Computed values

Compound & Space group & System & Functional & Remark & Result \\
\hline
non-crystalline In2O3 & - & In atom (bonded to 6 O; 3.88 Å from the defect) at an O vacancy (charge 0; the missing O was bonded to 3 In; nearest metals In at 1.5 Å, In at 1.8 Å, In at 3.0 Å, In at 3.6 Å and In at 3.7 Å) & r2SCAN & such values missed their lab check, which had only other elements; a learned potential made the glass & QCC C_Q for In-115 116 MHz; electric-field-gradient (EFG) asymmetry η 0.58 \\
vanadium disilicide & P6222, #180 & self-supporting film (orientation (0001), thickness 0.63 nm), 3 monolayers & r2SCAN & magnetic here, unlike the bulk, perhaps spuriously & density of states at the Fermi level 0.287 states/(eV atom) \\
bare (111) face of copper & - & reaction Hf(NEtMe)4 → C12H31HfN4* + H* (by C-H scission; Hf(NEtMe)4 = tetrakis(ethylmethylamido)hafnium) at a full inhibitor layer of butanethiol (bound by BuSH → C4H9S* + ½ H2; 6.1 per nm²), less one molecule per cell,, 1.48 nm² supercell, gas pressure 10 Pa & transition-state theory on r²SCAN+rVV10 & not checked against measurements; an unconfirmed saddle; with estimated vibrations & Arrhenius activation energy referenced to the adsorbed state at 250 °C 2.27 eV; log10(ν / s⁻¹) of the reaction out of the adsorbed state at 250 °C 12.4; log10 k_fwd (k_fwd in s⁻¹, adsorbed reactant) at 250 °C -9.4; lg of the reactive collision probability at the surface at 250 °C -24.4 \\
amorphous Si3N4 with 4.3 NH2 and 4.3 NH per nm², carrying the product of N-H* + Ru(C6H6)(chd) → N-Ru(C6H6)(chd·H)* & - & H2 adsorbed, 1.16 nm² cell & transition-state theory on HSE06-D3(BJ)//r²SCAN+rVV10 & not checked against measurements; one patch of a glass that a learned potential made; the precursor's own reaction is doubtful; the slab has a lower form & Arrhenius activation energy of molecular desorption at 250 °C 0.06 eV; log10[k_des,mol (s⁻¹)] at 150 °C 12.2; log10[k_des,mol (s⁻¹)] at 250 °C 12.4; log10[k_des,mol (s⁻¹)] at 350 °C 12.5; log10[k_des,mol (s⁻¹)] at 450 °C 12.5 \\
aqueous cleavage of the Si-O bond of Si(OPO(OH)2)(OSiH3)2-OSiH3 (a cluster model of SiO2) by H3PO4 & - & 3 additional explicit H₂O, etchant at 1 mol L⁻¹, associative reaction path & PBE0-D3(BJ)/SMD//B3LYP-D4 & this method missed its lab check & relative Gibbs energy of the pre-reactive complex (25 °C, separated reactants as zero) -18.1 kJ mol⁻¹; relative Gibbs energy of intermediate 1 (adduct, 25 °C, separated reactants = 0) 15.1 kJ mol⁻¹; G_rel of intermediate 2 (adduct, 25 °C, reference: reactants at infinite separation) 24.9 kJ mol⁻¹; G_rel of the 3rd intermediate (adduct, T = 25 °C, zero at isolated reactants) 21.3 kJ mol⁻¹; ΔG‡ for Si-O bond cleavage via TS3 measured from the separated reactants at 25 °C 30.6 kJ mol⁻¹; Gibbs free energy of the product complex relative to the separated reactants at 25 °C -9.4 kJ mol⁻¹ \\
HCl-mediated Al–Sb bond scission in the AlSb model cluster Al(OH)2(H2O)-SbH2 in water & - & alternative to the most favorable pathway found, direct with no intermediate adduct, 3 additional explicit H₂O, 1 M preformed etchant complex & ωB97M-V/SMD//B3LYP-D4 & this method missed its lab check; the metal has fewer neighbors than in many solids, so may react far more easily than its film; the metal may hold too few waters; ωB97M-V's barriers on metals are below measured ones & ΔG‡(25 °C, largest rise from reactants or any earlier minimum) 58.8 kJ mol⁻¹ \\
gallium mononitride & - & complex formed by a F substitutional on N and a Ga vacancy defect (F_N–Vac_Ga), Q = +2, S = 3/2, point group ~Cs & r²SCAN on HSE06 geometries & a state with opposed spins is lower; the ground state is unsure & total spin population on the F atoms 0.01 electrons; total spin population on the Ga atoms -0.04 electrons; total spin population on the N atoms 3.03 electrons \\
reaction Ru(EtCp)2* → Ru(cyclo[C(CHCH3)CHCHCHCH])(EtCp)* + H* on Ru(0001) precovered with 1.3 (EtCp) per nm² & - & surface cell area 1.59 nm² & optB88-vdW//rev-vdW-DF2 & the same calculation in rev-vdW-DF2 missed its lab check on clean surfaces' barriers & Ea from the adsorbed reactant 0.68 eV; ΔΔE_TS (covered − clean, each vs. gas phase) 0.35 eV \\